Computed values

Task: estimate the r2SCAN + spin-orbit coupling result for Sr6Sc2Al4O15 in C2.
Answer: valence spin splitting 0.00 meV and conduction spin splitting 0.00 meV

Q: What does DFT (r2SCAN) give for Ba₂Pd₆ZnSi in R3̄m?
A: The shear modulus is 25.4 GPa, the Young's modulus is 69.5 GPa, the Poisson ratio is 0.37, the density is 7.89 g/cm³, the hydrostatic bulk modulus is 87.9 GPa and the universal anisotropy index is 0.84.

Task: estimate the r2SCAN+U result for MnFeV₄O₁₂ in C2.
Answer: bulk modulus 58 GPa

Task: estimate the hybrid DFT (HSE06) result for La3Ti2TaO11 in Pmc21.
Answer: theoretical band gap 4.41 eV